formula & symmetry & system & method & remark & energy relative to the fcc structure [meV/atom] \\
\hline
hcp Ag & P6$_{3}$/mmc & initially HCP & r2SCAN & doubtful: it includes the strain energy of another functional's geometry & -1.11 \\
hexagonal close-packed Al & - & - & RPBE & doubtful: it includes the strain energy of another functional's geometry & 34.41 \\